Within PBE+U, rhombohedral VBiKO$_{4}$ (space group R$\bar{3}$) is found to have a lattice parameter along the a axis of 5.403 Å and a cell parameter along the c axis of 31.24 Å. BaTaO3 (space group Pm-3m) (-3% biaxial strain in the (001) plane, other dimensions held) was studied in DFT (PBEsol), where its average DOS within approximately ±0.2 eV of the Fermi level equals 0.210 states/eV per atom, its strain energy per atom equals 42.15 meV/atom and its avg. in-plane stress (+ = tension) equals -17.64 GPa. Within DFT-LDA, a two-dimensional (2D) nanosheet of GaInSSe (+0.5% in-plane biaxial strain) (remark: doubtful) is found to have a CBM depth below vacuum of 4.59 eV. Within DFT-LDA, monoclinic HfO$_{2}$ (space group P2$_{1}$/c) (remark: doubtful: it includes the strain energy of another functional's geometry) is found to have an E$_{f}$ of -3.90 eV/atom. Experimentally, it has a formation enthalpy of -1144.7 kJ/mol (monoclinic, 298 K). Within DFT (PBEsol), RuNiSi2 (space group P21) is found to have a cell volume per atom of 11.9 Å³ per atom. Within DFT (PBE), InGaAlAs3 (space group P3m1) is found to have an E$_{f}$ of -0.34 eV/atom. Within r2SCAN meta-GGA, rhombohedral NaLiCl$_{2}$ (space group R$\bar{3}$m) (pressure: 9 GPa) is found to have a lattice parameter along the a axis of 3.538 Å, a cell parameter along the c axis of 17.70 Å, a density of 2.618 g cm⁻³, a mean NN distance of 2.483 Å and an average of the 6 shortest interatomic distances from the Na site of 2.600 Å. trigonal Cu$_{5}$Pt (space group P$\bar{3}$m1) was studied in DFT (PBE) (remark: doubtful: it includes the strain energy of another functional's geometry), where its E$_{f}$ equals -0.02 eV/atom. Within DFT (PBE), thiospinel Co$_{2}$NiS$_{4}$ is found to have an average DOS within approximately ±0.4 eV of the Fermi level of 0.534 states/eV per atom. Within LAK, tetragonal Sn$_{2}$GeSi (space group P$\bar{4}$m2) (uniaxially strained by +1% along [110]) is found to have a cell volume per atom of 29.6 Å³ per atom. orthorhombic NiCo$_{5}$HfGe$_{6}$ (space group Cmm2) (pressure: 10 GPa) was studied in vdW-DF-cx, where its average DOS within approximately ±0.4 eV of the Fermi level equals 0.683 states/eV per atom and its largest local magnetic moment (spin contribution) equals 0.004 μB. tetragonal PtRb$_{2}$H$_{4}$ (space group I4/mmm) was studied in MACE-MPA-0 (machine-learned potential), where its Hill-averaged shear modulus G$_{H}$ equals 7.76 GPa, its isotropic Young's modulus in the Voigt–Reuss–Hill (VRH) scheme equals 20.61 GPa, its C$_{11}$ equals 27.72 GPa, its C$_{12}$ equals 14.29 GPa, its C$_{13}$ equals 15.42 GPa and its C$_{33}$ equals 34.89 GPa. Within HSE06+D3(BJ), trigonal Zn$_{5}$HgS$_{6}$ (space group P3m1) is found to have a theoretical energy band gap of 2.08 eV. Ga6AlP3As4 (space group R3m) (-3% uniaxial strain along [11-20]) was studied in AM05 (remark: doubtful), where its m$_{e}$* equals 0.19 mₑ. HfRhGe (space group P-62m) was studied in LAK, where its E$_{f}$ equals -0.87 eV/atom. KNaAgI3 (space group Pmm2) was studied in HSE06@PBE, where its theoretical smallest valence-to-conduction band gap at the same k-point equals 3.441 eV. hexagonal WVN$_{2}$ (space group P$\bar{6}$m2) was studied in PET-OMAD-S (machine-learned potential), where its E$_{f}$ equals -0.88 eV/atom. rhombohedral AlInSc$_{3}$N$_{5}$ (space group R3m) was studied in PET-OMat-S (machine-learned potential), where its bulk elastic modulus equals 195 GPa. rhombohedral AlRuTi$_{5}$C$_{3}$ (space group R3m) (uniaxially strained by +2% along [0001]) was studied in DFT-LDA, where its average DOS within approximately ±0.2 eV of the Fermi level equals 0.452 states/eV per atom, its strain energy per atom equals 4.772 meV/atom and its uniaxial normal stress (compression negative) equals 5.981 GPa. A two-dimensional (2D) nanosheet of BiAsSe$_{2}$Te was studied in DFT-LDA, where its theoretical smallest valence-to-conduction band gap at the same k-point equals 1.210 eV. cubic VCu$_{3}$KS$_{4}$ (space group P$\bar{4}$3m) was studied in revPBE, where its E$_{f}$ equals -0.64 eV/atom. tetragonal Ti$_{2}$SrBaO$_{6}$ (space group P4/mmm) was studied in DFT (PBEsol), where its mean high-frequency relative permittivity equals 6.562, its polarization-averaged long-wavelength refractive index equals 2.562 and its double refraction (n$_{e}$ − n$_{o}$) equals 0.002. Experimentally, Ba0.5Sr0.5TiO3 (alloy, Pm-3m) has an electronic permittivity of 5.48 (298 K, square of refractive index, film deposited at 50% OMR, refractive index squared) and a refractive index of 2.37 (film, at 600 nm, 298 K). Within DFT (PBE), Y3Ni13B2 (space group P6/mmm) (+0.5% biaxial strain in the (0001) plane) is found to have an average DOS within approximately ±0.4 eV of the Fermi level of 0.789 states/eV per atom, a DOS spin polarization near E$_{F}$ of -14.97 % and a largest local magnetic moment (spin contribution) of 0.228 μB. tetragonal Ru$_{2}$SrBaO$_{6}$ (space group P4/mmm) was studied in DFT (PBE), where its lattice parameter along the a axis equals 4.010 Å, its cell parameter along the c axis equals 8.012 Å, its density equals 6.741 g cm⁻³ and its mean NN distance equals 2.160 Å.